Calculated properties

| Crystal | Case | Theory | Remark | Shortest bond from adsorbate W to surface S [Å] | Largest change in W–Cl bond distance upon adsorption [Å] |
|---|---|---|---|---|---|
| WCl5/freestanding 1L-MoS2 with V_S in the top S plane at a concentration of 1 per 16 sites of that plane | molecular adsorption, coverage 0.72 nm⁻² | r2SCAN+rVV10 | at best metastable, as a reacted form is lower in r2SCAN+rVV10 | 3.14 | 0.033 |